tetragonal Y₃ZrRh₄ (space group P4/mmm), neutral missing zirconium atom, 32-atom cell
functional: DFT (PBEsol)
average DOS within approximately ±0.4 eV of the Fermi level: 0.514 states/eV per atom

tetragonal PtPd₈(001) slab (space group I4/mmm), 7.8 Å film
functional: DFT (r2SCAN)
work function φ: 5.13 eV

Zn5SSe3Te (space group R3m), (11-20) surface, 4.0 Å film
functional: hybrid DFT (HSE06)
calculated lowest direct band-gap energy E_dir: 3.473 eV

cubic VPd₃ (space group Pm3̄m)
functional: DFT (r2SCAN)
average DOS within approximately ±0.4 eV of the Fermi level: 0.937 states/eV per atom
spin polarization near EF: 52.95 %
maximum local spin moment: 1.786 μB

rhombohedral BaPdLiZn (space group R3m)
functional: PET-OMat-S (machine-learned potential)
mean atomic volume: 25.1 A^3/atom

orthorhombic CaYCu₂Ga₄(110) slab (space group Amm2), 7.1 Å film
functional: hybrid DFT (HSE06)
remark: doubtful: it includes the strain energy of another functional's geometry
specific surface energy: 1.18 J m⁻²

MnZnGa4O8 (space group F-43m)
functional: MACE-MPA-0 (machine-learned potential)
incompressibility: 163 GPa

trigonal KNiRhCl₆ (space group P312), neutral interstitial chlorine, 27-atom cell
functional: hybrid DFT (HSE06)
calculated largest Eg near the Fermi energy: 2.074 eV
calculated E_LUMO − E_HOMO: 1.231 eV
total spin moment ms of the cell: 7 μB
maximum local spin moment: 1.662 μB